First-principles data

Crystal & Case & Method & Remark & Isotropic hyperfine constant A$_{iso}$ of ¹¹⁵In [MHz] & Smallest-magnitude principal value of the ¹¹⁵In hyperfine tensor [MHz] & Second-strongest principal hyperfine coupling to the indium-115 nucleus [MHz] & ¹¹⁵In HFCC (largest-magnitude principal component) [MHz] \\
\hline
amorphous multicomponent oxide with In, Ga and Zn cations in a mole ratio of 10:1:1 & In atom (neighbours O at 2.02, 2.10, 2.11, 2.12 and 2.33 Å; nearest metal In at 3.09 Å; 4.46 Å from the defect) at an O vacancy (charge +1; the missing O was bonded to 3 In; nearest metals In at 2.2 Å, In at 2.3 Å, In at 2.8 Å, Zn at 3.6 Å and In at 3.7 Å) & LAK on r2SCAN geometries & not checked against measurements; a learned potential made the glass; it may ionize in a larger cell; the isotropic part lacks core polarization; this form is never the stable one in HSE06 & 78.2 & 74.0 & 74.6 & 86.1 \\
amorphous indium gallium oxide with an atomic In:Ga ratio of 1:2 & In atom (neighbours O at 2.12, 2.13, 2.15, 2.15, 2.31 and 2.33 Å; nearest metal Ga at 3.11 Å; 4.89 Å from the defect) at an O vacancy (charge +1; the missing O was bonded to 1 In and 2 Ga; nearest metals Ga at 1.6 Å, In at 1.8 Å, Ga at 2.6 Å, Ga at 3.3 Å and In at 3.4 Å) & HSE06 on r2SCAN geometries & not checked against measurements; a learned potential made the glass; this method's Ga and In couplings were 30 to 70% too small in two measured radicals; the isotropic part lacks core polarization; this form is never the stable one in HSE06 & 36.2 & 34.4 & 34.6 & 39.5 \\